Calculated properties

Within PBE+D3(BJ), Sb5AsSe3Te3 in P3m1 is found to have a cell volume per atom of 28 Å^3/atom.
Ga2CO in P3m1 (-1% uniaxial strain along [11-20]) was studied in DFT (PBEsol), where its unit-cell edge length a equals 3.304 Å, its lattice parameter c equals 5.237 Å, its theoretical density equals 5.658 g cm⁻³, its mean nearest-neighbour distance equals 1.965 Å, its distance from oxygen to the closest atom in its first coordination shell equals 2.036 Å and its longest O–neighbour distance in the first coordination sphere equals 2.114 Å.
ScMg3 in Pm-3m was studied in AM05, where its cell volume per atom equals 23 Å^3/atom.
MoW3S8 in Imm2 (biaxially strained by +1.6% in the (001) plane, cell otherwise fixed) was studied in PBE+D3(BJ) (remark: doubtful), where its electron effective mass m* equals 0.61 mₑ.
Within DFT-LDA, Sn3SiO8 in Cmmm (pressure: 20 GPa) is found to have a cell volume per atom of 10 Å^3/atom.
Within PET-OMAD-S (machine-learned potential), NiAgAl3 in P3m1 (+1.2% biaxial strain in the (0001) plane) is found to have a strain energy E_s of 3.144 meV/atom and a ⟨σ_∥⟩ (tension positive) of 2.677 GPa.
Within DFT-LDA, MgCoO2 in P3m1 (remark: not the ground state) is found to have a magnetic moment per atom of 0.7 μB per atom.
Within DFT (PBEsol), MoWO4 in Pc (at the lattice parameters of HfWO4) is found to have a computed E_g of 0.0 eV.